First-principles data

Compound & System & Theory & Remark & Result \\
\hline
the reaction Al(N(CH3)2)(CH3)2* → Al(N(CH3)2)(CH3)* + CH3* on Al-terminated Al3Ta(110) & - & r2SCAN+rVV10//rev-vdW-DF2 & this method puts whole depositions too far uphill & reaction energy with each species adsorbed separately 0.29 eV \\
methylated amorphous SiO2 (a model of SiOCH), with 2.8 Si-CH3 and 1.4 OH per nm² & reaction [C4H9O3P]H* + HfCl4 → [C4H9O3P]HfCl3* + HCl at a full inhibitor layer of butylphosphonic acid (bound by BuPO3H2 + OH* → PC4H10O3* + H2O; 0.7 per nm²), 1.45 nm² cell & rev-vdW-DF2//r2SCAN+rVV10 & not checked against measurements; a chelated product may be lower; one patch of a glass that a learned potential made; the slab may have a lower form & net reaction energy with reactants and products at infinite separation -0.26 eV \\
the reaction Rh(CH3C(CH2)CH3)(PF3)2* → Rh(PF3)2* + CH3C(CH2)CH3* on Al/Rh-terminated RhAl(110) & - & optB88-vdW//rev-vdW-DF2 & this method puts whole depositions too far uphill; a bond is so stretched that an adsorbate may be little more than its pieces & reaction energy with each species adsorbed separately -0.42 eV \\
reaction Mo((CH3)3CN)2* + O* → Mo(CH3C(CH2)(CH3)N)((CH3)3CN)* + OH* on Mo(110) & - & r2SCAN+rVV10//rev-vdW-DF2 & this method puts whole depositions too far uphill; a ligand is bound by another atom than usual & reaction energy with each species adsorbed separately 0.42 eV \\
otherwise clean Si(001)-2×1, with one As atom in the nearest like top site that isn't bonded to the site & reaction H* + H* → H2(g) (recombinative desorption) at the two atoms of one dimer (Si-H and Si-H), 2.36 nm² cell & RPBE//r2SCAN+rVV10 & not checked against measurements & reaction energy ΔE$_{r}$ to the isolated products 1.74 eV; ΔE$_{r}$ to the adsorbed product state, prior to desorption 1.74 eV; energy cost of desorbing the gaseous product from the surface 0.00 eV \\
loss of one O atom from adsorbed RuO(CH$_{2}$CHCHCH$_{2}$) to the Ru(0001) surface, leaving Ru(CH$_{2}$CHCHCH$_{2}$)* and O* & - & RPBE//rev-vdW-DF2 & this method puts whole depositions too far uphill & reaction energy with each species adsorbed separately -0.33 eV \\
reaction SiH4* → SiH3* + H* on Si-terminated CoSi2(111) precovered with 3.6 CO per nm² & 1.12 nm² surface supercell & r2SCAN+rVV10//rev-vdW-DF2 & not checked against measurements & reaction energy with each species adsorbed separately -0.68 eV \\
elementary step Mo(NH$_{3}$)I* → Mo(NH$_{2}$)(HI)* on β-Mo$_{2}$N(001) with Mo/N termination & - & r2SCAN+rVV10//rev-vdW-DF2 & this method puts whole depositions too far uphill & reaction energy with each species adsorbed separately 1.59 eV \\